DFT results

With r²SCAN, we obtain for SrGeO3 (space group P-1) an electron band mass of 0.44 m₀.
Calculations on CdIrLiH6 (space group F-43m) with r²SCAN yield an electron band mass of 0.56 m₀.
With r²SCAN, we obtain for PbAlO5As (space group C2/c) an electron band mass of 1.10 m₀.
Calculations on NiH6I2 (space group C2/m) with r2SCAN+rVV10 yield an electron band mass of 1.30 m₀.
Calculations on SrMn3O6 (space group Cc) with r2SCAN+U yield an electron band mass of 3.20 m₀.
Calculations on LiCmO2 (space group P2_1/c) with r²SCAN yield an electron band mass of 0.96 m₀.
With r2SCAN+rVV10, we obtain for MgPb2As2 (space group Cmc21) an electron band mass of 0.40 m₀.
Calculations on K2As3 (space group Fmmm) with r2SCAN+rVV10 yield an electron band mass of 1.10 m₀.
Calculations on Ba2SeICl (space group P3m1) with r2SCAN+rVV10 yield an electron band mass of 0.60 m₀.
With r²SCAN, we obtain for spinel MnCo2S4 an electron band mass of 1.00 m₀.
Calculations on K3NS2O6·H2O (space group P-1) with r²SCAN yield an electron band mass of 0.55 m₀.
Calculations on Ir4RaS8 (space group C2/m) with r²SCAN yield an electron band mass of 1.80 m₀.
With r2SCAN+rVV10, we obtain for BaNaPS4 (space group P2_1/m) an electron band mass of 0.85 m₀.
With r2SCAN+U+rVV10, we obtain for MnGe2Cl6 (space group C2/m) an electron band mass of 0.67 m₀.
Calculations on RuAgCsCl6 (space group C2) with r2SCAN+rVV10 yield an electron band mass of 23.00 m₀.
With r2SCAN+rVV10, we obtain for CuBr2·4H2O (space group P2_1/c) an electron band mass of 42.00 m₀.
Calculations on SnTiK2O4 (space group Pmmn) with r²SCAN yield an electron band mass of 1.10 m₀.
With r²SCAN, we obtain for Hf2P2O12Se (space group Cc) an electron band mass of 1.90 m₀.
Calculations on VO2 (space group Cc) with r2SCAN+U yield an electron band mass of 2.00 m₀.
With r2SCAN+rVV10, we obtain for C4H10Cl2GaN (space group P2_1/c) an electron band mass of 0.78 m₀.
Calculations on RhPtLi4O6 (space group C2) with r²SCAN yield an electron band mass of 27.00 m₀.
With r2SCAN+rVV10, we obtain for KFrI2 (space group R-3m) an electron band mass of 0.34 m₀.
With r²SCAN, we obtain for CsLuF4 (space group Cmcm) an electron band mass of 0.55 m₀.
Calculations on AsTeSe2 (space group P1) with r2SCAN+rVV10 yield an electron band mass of 0.84 m₀.